Simulation summary

We ran CCSD(T)//PBE0-D3(BJ) on the gas-phase reaction SiH3(OEt) → SiH2(OEt) + H and found that its bond dissociation enthalpy at 298 K is 387.9 kJ/mol.
When the gas-phase reaction Te(NEt2)2 → Te(NEt2) + NEt2 is calculated with ωB97M-V//PBE0-D3(BJ) (remark: not checked against measurements), the bond dissociation enthalpy at 298 K is 165.1 kJ/mol, the Gibbs energy of reaction at 298 K and 1 bar is 105 kJ/mol, the Gibbs energy of reaction at 500 K and 1 bar is 63 kJ/mol and the Gibbs energy of reaction at 700 K and 1 bar is 23 kJ/mol.
We ran PBE0-D3(BJ) on the gas-phase reaction Li(NEtMe) → Li + NEtMe (remark: not checked against measurements) and found that its bond dissociation enthalpy at 298 K is 225.0 kJ/mol and its reaction entropy at 298 K and 1 bar is 125 J/(mol K).
We ran PBE0-D3(BJ) on the gas-phase reaction Si(NEt2)(OMe)3 → Si(OMe)3 + NEt2 (remark: not checked against measurements) and found that its bond dissociation enthalpy at 298 K is 401.8 kJ/mol and its reaction entropy at 298 K and 1 bar is 204 J/(mol K).
We ran ωB97M(2)//PBE0-D3(BJ) on the gas-phase reaction Zr(CH2SiMe3)(NMe2)3 → Zr(NMe2)3 + CH2SiMe3 (remark: not checked against measurements) and found that its bond dissociation enthalpy at 298 K is 325.4 kJ/mol.
We ran PBE0-D3(BJ) on the gas-phase reaction Hf(NMe2)3(SMe) → Hf(NMe2)3 + SMe (remark: not checked against measurements) and found that its bond dissociation enthalpy at 298 K is 382.6 kJ/mol and its reaction entropy at 298 K and 1 bar is 161 J/(mol K).
We ran r²SCAN-D4//PBE0-D3(BJ) on the gas-phase reaction YCp2Et → YCp2 + Et (remark: not checked against measurements) and found that its bond dissociation enthalpy at 298 K is 258.7 kJ/mol.
We ran ωB97M-V//PBE0-D3(BJ) on the gas-phase reaction WCl3(NMe2)3 → WCl3(NMe2)2 + NMe2 (remark: not checked against measurements; unsure, as CCSD(T) disagrees) and found that its bond dissociation enthalpy at 298 K is 183.6 kJ/mol, its Gibbs energy of reaction at 298 K and 1 bar is 122 kJ/mol, its Gibbs energy of reaction at 500 K and 1 bar is 80 kJ/mol and its Gibbs energy of reaction at 700 K and 1 bar is 38 kJ/mol.